{"compound": "SrTa2F11", "space_group": "Ibam, #72", "method": "r2SCAN meta-GGA", "PDOS(EF) of strontium 4d orbitals per eV per atom of Sr": 0.004, "PDOS(EF) of tantalum 5d orbitals per eV per atom of Ta": 0.34, "PDOS(EF) of fluorine 2p orbitals per eV per atom of F": 0.016}
{"compound": "Cs2Pb2BrCl5", "space_group": "Amm2, #38", "method": "r2SCAN+rVV10 shifted to the HSE06 gap", "refractive index along the a axis at 589 nm": 2.04, "index of refraction along b at a wavelength of 589 nm": 2.06, "c-axis refractive index at 589 nm": 1.98}
{"compound": "Ho5ErN6", "space_group": "C2/m, #12", "method": "r2SCAN meta-GGA", "remark": "4f levels left out", "calculated minimum direct band gap [eV]": 0.83}
{"compound": "Pt2CuAg", "space_group": "R-3m, #166", "method": "r2SCAN meta-GGA", "Re(ε) at 633 nm": -9.8, "imaginary part of the relative permittivity at 633 nm": 16}
{"compound": "PdSn6Bi2", "space_group": "P-62m, #189", "method": "r2SCAN+rVV10", "Bader partial charge averaged over Pd sites [e]": -0.83, "Bader partial charge averaged over Sn sites [e]": 0.15, "Bader partial charge averaged over Bi sites [e]": -0.05}
{"compound": "NbRu6Al5", "space_group": "Cmmm, #65", "method": "r2SCAN meta-GGA", "nearest-neighbour bond length d(Ru–Al) [Å]": 2.57, "nearest-neighbour bond length d(Nb–Ru) [Å]": 2.64}
{"compound": "PrAuGe", "space_group": "P63mc, #186", "method": "r2SCAN meta-GGA", "PDOS(EF) of praseodymium 5d orbitals per eV per atom of Pr": 0.54, "PDOS(EF) of gold 5d orbitals per eV per atom of Au": 0.038, "PDOS(EF) of germanium 4s orbitals per eV per atom of Ge": 0.007, "PDOS(EF) of germanium 4p orbitals per eV per atom of Ge": 0.13}
{"compound": "VP4O12", "space_group": "C2/c", "method": "r2SCAN+U", "cell volume per atom [Å³/atom]": 12.8}